Computed values

NiCoS4 (P2_1/c); DFT-PBE; heat of formation: -0.30 eV atom⁻¹
beryllium fluoride (BeF2) (I4_132); DFT-PBE; heat of formation: -3.17 eV atom⁻¹; vs expt.: BeF2 (phase not stated): formation enthalpy -1027 kJ/mol (298 K)
BaPb2F6 (I4/mmm); DFT (r2SCAN); heat of formation: -3.09 eV atom⁻¹
Na2CrO3 (Cmc2_1); r2SCAN+U; heat of formation: -2.01 eV atom⁻¹
K3Ag3As2 (R-3m); DFT (r2SCAN); heat of formation: -0.45 eV atom⁻¹
Cs3Sb7 (P2_1); r2SCAN+rVV10; heat of formation: -0.34 eV atom⁻¹
LaCrAs2 (P4/nmm); DFT-PBE; heat of formation: -0.80 eV atom⁻¹
Li2FeN2 (Ibam); DFT (r2SCAN); heat of formation: -0.43 eV atom⁻¹
BaSiH2 (Pnma); DFT (r2SCAN); heat of formation: -0.45 eV atom⁻¹
WCl3 (R-3); r2SCAN+rVV10; heat of formation: -0.98 eV atom⁻¹
Zr2TiPb (Fm-3m); DFT-PBE; heat of formation: 0.02 eV atom⁻¹
Ta4NiP (P4/mcc); DFT (r2SCAN); heat of formation: -0.50 eV atom⁻¹
Pd3H4 (P-43m); DFT (r2SCAN); heat of formation: 0.01 eV atom⁻¹
Nb4NiSi (P4/nbm), no spin; DFT (r2SCAN); heat of formation: -0.45 eV atom⁻¹
LiLu2NS2 (P-3m1); DFT (r2SCAN); heat of formation: -1.98 eV atom⁻¹
TlMoCl3 (P2_1/m); r2SCAN+U+rVV10; heat of formation: -1.03 eV atom⁻¹
LiCuFe2S4 (Pmn2_1); DFT (r2SCAN); heat of formation: -0.74 eV atom⁻¹
CrV3Se4 (P2/m); DFT (r2SCAN); heat of formation: -0.95 eV atom⁻¹
CaLuAlO4 (P4/nmm); DFT (r2SCAN); heat of formation: -3.47 eV atom⁻¹
Mg2HfBr6 (P3m1); r2SCAN+rVV10; heat of formation: -1.54 eV atom⁻¹
SrAg2SiTe4 (I-42m); HSEsol; heat of formation: -0.57 eV atom⁻¹
SrGeP2 (I-4m2); DFT (r2SCAN); heat of formation: -0.55 eV atom⁻¹
Ac3HfAs5 (P-62m); DFT (r2SCAN); heat of formation: -1.44 eV atom⁻¹
CsBaAsP6 (P1); r2SCAN+rVV10; heat of formation: -0.56 eV atom⁻¹
CuMn2F6 (P-1); r2SCAN+U; heat of formation: -2.56 eV atom⁻¹
Li2SiTeO6 (C2); r2SCAN+rVV10; heat of formation: -2.10 eV atom⁻¹
BaAl2TiO6 (C2/m); r2SCAN+rVV10; heat of formation: -3.31 eV atom⁻¹
TmPdIn (P-62m); DFT-PBE; heat of formation: -0.81 eV atom⁻¹
Zr3Be5Zn (P-62m); DFT (r2SCAN); heat of formation: -0.21 eV atom⁻¹
Rb2Np3O10 (I4/mmm); DFT (r2SCAN); heat of formation: -2.75 eV atom⁻¹
LiAl5P4Te2 (Pmc2_1); DFT (r2SCAN); heat of formation: -0.74 eV atom⁻¹
PNH3I3 (Cm); optB86b-vdW; heat of formation: -0.20 eV atom⁻¹